At the LAK ΔSCF on r2SCAN geometries level, an O atom (neighbours In at 2.06 Å (which has 6 O), In at 2.06 Å (6 O), In at 2.13 Å (6 O); 3.76 Å from the defect) at interstitial H (charge -1; as H on metal; nearest metals Ga at 1.5 Å, In at 2.3 Å, Ga at 3.4 Å, Ga at 3.7 Å and Zn at 3.8 Å) in amorphous phase of In-Ga-Zn-O with 3:2:1 cation stoichiometry (remark: not checked against measurements; a learned potential made the glass; usually not the lowest form at this charge; includes a lasting rearrangement of the glass; without the cell's charged background, about 0.2 eV higher per unit of positive charge) shows a core-level O 1s binding-energy shift (relative to its element's mean in the defect-free film) of -0.88 eV.
According to HSE06 ΔSCF on r2SCAN+rVV10 geometries, an O atom (in HO2; bonded to O, and to Ga of the surface; accepting an H bond from O) of the adsorbed product of the step OH* + H2O2 → OOH* + H2O on hydroxylated β-Ga2O3(010), with 5.8 terminal OH and 5.8 bridging OH per nm² (coverage 0.73 per nm²) (remark: not checked against measurements; the product may have lower forms; less sure, as electrons probably drifted into a level that the hole pulls down) has a core-level O 1s binding-energy shift (relative to O bonded to H and O in gaseous H2O2) of -3.45 eV.
At the HSE06 ΔSCF on r2SCAN+rVV10 geometries level, an O atom (bonded to C, and to 2 La of the surface) of intact adsorbed acetic acid on La2O3(0001) (hexagonal, hydroxylated, 10.0 OH/nm²) (coverage = 0.83/nm2) (remark: its lab check passed, but had no case like this; one of several forms of this termination; the surface is metastable, as it has a lower form; the substrate's O line converged slowly; at best metastable, as a reacted form is lower; a bond of the surface opens; a little less sure, as it converged slowly) shows a core-level O 1s binding-energy shift (relative to the substrate's own line) of 2.22 eV.
At the r2SCAN ΔSCF on r2SCAN+rVV10 geometries level, an O atom (in a molecule with no bond to the surface; bonded to C and Si; accepting an H bond from O; one of 3 alike) of intact adsorbed SiMe(OMe)3 on α-cristobalite SiO2(101) with 4.9 single silanols per nm² (coverage 0.61 per nm²) (remark: not checked against measurements) shows a core-level O 1s binding-energy shift (relative to O bonded to C and Si in gaseous SiMe(OMe)3) of 0.78 eV, an initial-state part of the O 1s shift (relative to O bonded to C and Si in gaseous SiMe(OMe)3) of 1.58 eV and a final-state (screening) part of the O 1s shift (relative to O bonded to C and Si in gaseous SiMe(OMe)3) of -0.80 eV.
At the r2SCAN ΔSCF level, the O atom (of those within 4 Å) whose 1s level changes most at an O vacancy holding one H (charge +1) in low-density non-crystalline InGaZnO4 (mass density 4.75 g/cm³) (remark: not checked against measurements; a learned potential made the glass; without the cell's charged background, about 0.2 eV higher per unit of positive charge; some sites include a lasting rearrangement of the glass) shows a core-level O 1s binding-energy shift (relative to its element's mean in the defect-free film, mean over 24 sites) of 0.27 eV, a core-level O 1s binding-energy shift (relative to its element's mean in the defect-free film, lowest of 24 sites) of -0.29 eV and a core-level O 1s binding-energy shift (relative to its element's mean in the defect-free film, highest of 24 sites) of 0.83 eV.
At the HSE06 ΔSCF on r2SCAN geometries level, an O atom (neighbours Zn at 2.05 Å (which has 4 O), In at 2.08 Å (5 O), In at 2.13 Å (5 O), Zn at 2.21 Å (4 O); 2.48 Å from the defect) at an O vacancy (charge +2; the missing O was bonded to 2 In and 1 Zn; nearest metals Zn at 2.2 Å, In at 2.3 Å, In at 2.4 Å, Zn at 2.7 Å and In at 3.0 Å) in amorphous In-Ga-Zn oxide (In:Ga:Zn = 3:1:2) (remark: not checked against measurements; a learned potential made the glass; includes a lasting rearrangement of the glass; without the cell's charged background, about 0.2 eV higher per unit of positive charge) shows a core-level O 1s binding-energy shift (relative to its element's mean in the defect-free film) of 0.14 eV.
According to PBEsol ΔSCF on r2SCAN geometries, the Ba_Hf–Al_Hf pair in monoclinic HfO2 (charge -3, atom: O with 1 Al at 1.78 Å, 1 Hf at 2.01 Å and 1 Ba at 2.43 Å, 1.8 Å from the defect) (remark: such values missed their lab check) has a core-level O 1s binding-energy shift (relative to the same site in the perfect crystal) of -1.49 eV and a core-level O 1s binding-energy shift (relative to the mean over O's sites in the perfect crystal) of -1.73 eV.
At the PBEsol ΔSCF on HSE06 geometries level, an O atom (bonded to 2 Al at 1.73 Å and 1 Zn at 1.94 Å; bonded to the added Zn; 3.7 Å into the amorphous Al2O3 from the interface) at Zn on Al's site (charge -1; 5.2 Å into the amorphous Al2O3 from the interface) in a stack of a-Al2O3-coated a-InGaZn4O7 (remark: atoms' shifts narrowly missed their lab check; one small model of the interface) shows a core-level O 1s binding-energy shift (relative to the mean line inside the amorphous Al2O3 without the defect) of -0.62 eV, an initial-state part of the O 1s shift (relative to the mean line inside the amorphous Al2O3 without the defect) of -0.60 eV and a final-state (screening) part of the O 1s shift (relative to the mean line inside the amorphous Al2O3 without the defect) of -0.02 eV.
According to r2SCAN ΔSCF on r2SCAN+rVV10 geometries, an O atom (bonded to Ru; one of 2 alike) of intact adsorbed RuO4 on chlorinated rutile TiO2(110), with 2.6 terminal Cl and 2.6 bridging Cl per nm² (coverage 0.87 per nm²) (remark: not checked against measurements; less sure, as electrons probably drifted into a level that the hole pulls down) has a core-level O 1s binding-energy shift (relative to O bonded to Ru in gaseous RuO4) of -1.26 eV and a final-state (screening) part of the O 1s shift (relative to O bonded to Ru in gaseous RuO4) of -2.59 eV.
At the PBEsol ΔSCF on r2SCAN geometries level, Ga on Al's site next to a vacancy of O in alpha-Al2O3 [R-3c] (charge -2, atom: O with 3 Al at 1.82 to 1.90 Å and 1 Ga at 2.15 Å, 1.9 Å from the defect) (remark: such values missed their lab check) shows a core-level O 1s binding-energy shift (relative to the perfect crystal) of -1.39 eV.
According to r2SCAN ΔSCF on HSE06 geometries, an O atom (bonded to 2 Si at 1.60 to 1.63 Å with an angle of 158°; 3.5 Å from the defect's centre; 1.0 Å into the Si from the interface) at a Si dangling bond (backed by three Si, a model of the Pb1 centre) with added O (charge 0; spin moment 1 μB; 0.6 Å into the Si from the interface) in a stack of SiO2 film on the Si(001) substrate (remark: atoms' shifts narrowly missed their lab check; one small model of the interface; the mean of any spin-split line; the defect has rebonded away from its first site; includes this model's interface dipole) has a core-level O 1s binding-energy shift (relative to the mean line inside the amorphous SiO2 without the defect) of -1.49 eV.
According to r2SCAN ΔSCF on r2SCAN+rVV10 geometries, an O atom (bonded to C) of intact adsorbed CoCp(CO)2 on clean (10-10) surface of GaN (coverage = 1.01/nm2) (remark: not checked against measurements) has a core-level O 1s binding-energy shift (relative to O bonded to C in gaseous CoCp(CO)2) of -0.73 eV, an initial-state part of the O 1s shift (relative to O bonded to C in gaseous CoCp(CO)2) of 0.94 eV and a final-state (screening) part of the O 1s shift (relative to O bonded to C in gaseous CoCp(CO)2) of -1.67 eV.
At the r2SCAN ΔSCF level, an O atom (neighbours Zn at 1.94 Å (which has 3 O), Zn at 2.10 Å (4 O), In at 2.11 Å (5 O), In at 2.12 Å (5 O); 3.13 Å from the defect) at an O vacancy holding one H (charge +1; as H on metal; the missing O was bonded to 3 In and 1 Zn; nearest metals In at 2.1 Å, In at 2.2 Å, Zn at 2.6 Å, In at 2.7 Å and Zn at 2.9 Å) in amorphous phase of In-Ga-Zn-O with 3:1:1 cation stoichiometry (remark: not checked against measurements; a learned potential made the glass; without the cell's charged background, about 0.2 eV higher per unit of positive charge) shows a core-level O 1s binding-energy shift (relative to its element's mean in the defect-free film) of 0.49 eV.
At the r2SCAN ΔSCF on HSE06 geometries level, an O atom (bonded to 2 Si at 1.65 Å with an angle of 125°; 2.5 Å from the defect's centre; 1.4 Å into the Si0.75Ge0.25 from the interface) at interstitial H (charge 0; spin moment 1 μB; 0.6 Å into the amorphous SiO2 from the interface) in a stack of SiO2 on Si0.75Ge0.25(001) strained to Si (remark: atoms' shifts narrowly missed their lab check; one small model of the interface; the alloy is an ordered stand-in; the mean of any spin-split line; includes a wider rearrangement of the stack; includes this model's interface dipole) shows a core-level O 1s binding-energy shift (relative to the mean line inside the amorphous SiO2 without the defect) of -1.32 eV.
At the LAK ΔSCF on r2SCAN geometries level, an O atom (of a hydroxyl; neighbours Zn at 2.00 Å (which has 4 O), Zn at 2.03 Å (4 O), Zn at 2.13 Å (4 O); H at 0.970 Å; 0.97 Å from the defect) at interstitial H (charge -1; as a hydroxyl; nearest metals Zn at 2.3 Å, In at 2.4 Å, Zn at 2.5 Å, Zn at 2.6 Å and In at 3.1 Å) in amorphous ternary oxide containing indium and zinc in a mole ratio of 1 to 2 (remark: a learned potential made the glass; it may ionize in a larger cell; metals trap two of the electrons, and in HSE06 such forms are almost never as stable as charge +1; includes a lasting rearrangement of the glass; without the cell's charged background, about 0.2 eV higher per unit of positive charge) shows a core-level O 1s binding-energy shift (relative to its element's mean in the defect-free film) of 2.13 eV.
According to r2SCAN ΔSCF, an O atom (neighbours Ga at 1.79 Å (which has 4 O), Ga at 1.91 Å (5 O), In at 2.11 Å (5 O), In at 2.51 Å (6 O); 2.61 Å from the defect) at interstitial H (charge -1; as H on metal; nearest metals Ga at 1.6 Å, In at 2.5 Å, Ga at 2.7 Å, Ga at 2.8 Å and In at 3.5 Å) in amorphous In-Ga oxide (In:Ga = 1:2) (remark: not checked against measurements; a learned potential made the glass; usually not the lowest form at this charge; includes a lasting rearrangement of the glass; without the cell's charged background, about 0.2 eV higher per unit of positive charge) has a core-level O 1s binding-energy shift (relative to its element's mean in the defect-free film) of 0.27 eV.
According to r2SCAN ΔSCF, an O atom (neighbours In at 2.09 Å (which has 5 O), In at 2.16 Å (6 O), In at 2.21 Å (5 O); 2.58 Å from the defect) at interstitial H (charge -1; as H on metal; nearest metals In at 1.7 Å, In at 2.0 Å, In at 3.0 Å, In at 3.3 Å and In at 3.4 Å) in amorphous In-Ga oxide (In:Ga = 3:1) (remark: not checked against measurements; a learned potential made the glass; usually not the lowest form at this charge; without the cell's charged background, about 0.2 eV higher per unit of positive charge) has a core-level O 1s binding-energy shift (relative to its element's mean in the defect-free film) of -0.22 eV.
According to r2SCAN ΔSCF, an O atom (of a hydroxyl; neighbours Ga at 1.96 Å (which has 5 O), Zn at 2.00 Å (4 O); H at 0.976 Å; 0.98 Å from the defect) at interstitial H (charge +1; as a hydroxyl; nearest metals Ga at 2.4 Å, Zn at 2.6 Å, Zn at 2.6 Å, Ga at 2.8 Å and Zn at 3.1 Å) in amorphous phase of In-Ga-Zn-O with 1:3:6 cation stoichiometry (remark: a learned potential made the glass; without the cell's charged background, about 0.2 eV higher per unit of positive charge) has a core-level O 1s binding-energy shift (relative to its element's mean in the defect-free film) of 1.25 eV.
According to PBEsol ΔSCF on HSE06 geometries, an O atom (bonded to 2 Si at 1.62 to 1.63 Å with an angle of 146°; 4.3 Å from the defect's centre; 3.6 Å into the amorphous SiO2 from the interface) at an O vacancy (charge +2; 6.2 Å into the amorphous SiO2 from the interface) in a stack of monoclinic HfO2(001) film on an amorphous SiO2 substrate (remark: atoms' shifts narrowly missed their lab check; one small model of the interface; includes a wider rearrangement of the stack; atoms move off their sites; not converged with the cell's size) has a core-level O 1s binding-energy shift (relative to the same atom without the defect) of 0.67 eV and an initial-state part of the O 1s shift (relative to the same atom without the defect) of 0.49 eV.
According to HSE06 ΔSCF on r2SCAN geometries, a random atom in amorphous In-Zn oxide (In:Zn = 1:3) (defect-free) (remark: not checked against measurements; a learned potential made the glass) has a core-level O 1s binding-energy shift (relative to its element's mean in the defect-free film, mean over the 22 sites where it's bonded to 1 In and 3 Zn) of 0.11 eV, a core-level O 1s binding-energy shift (relative to its element's mean in the defect-free film, mean over the 9 sites where it's bonded to 4 Zn) of 0.15 eV, a core-level Zn 2p binding-energy shift (relative to its element's mean in the defect-free film, mean over 14 sites) of -0.02 eV, a core-level Zn 2p binding-energy shift (relative to its element's mean in the defect-free film, lowest of 14 sites) of -0.42 eV, a core-level Zn 2p binding-energy shift (relative to its element's mean in the defect-free film, highest of 14 sites) of 0.64 eV and a scatter (1σ) of the core-level Zn 2p binding-energy shift (over 14 sites) of 0.27 eV.
At the r2SCAN ΔSCF level, an O atom (neighbours Ga at 1.83 Å (which has 3 O), Ga at 1.98 Å (5 O), Ga at 2.07 Å (5 O); 2.87 Å from the defect) at an O vacancy (charge 0; the missing O was bonded to 2 Ga and 1 Zn; nearest metals Ga at 1.5 Å, Ga at 1.6 Å, Zn at 1.6 Å, Zn at 3.7 Å and Ga at 3.8 Å) in amorphous ternary oxide containing gallium and zinc in a mole ratio of 2 to 1 (remark: not checked against measurements; a learned potential made the glass) shows a core-level O 1s binding-energy shift (relative to its element's mean in the defect-free film) of -0.73 eV.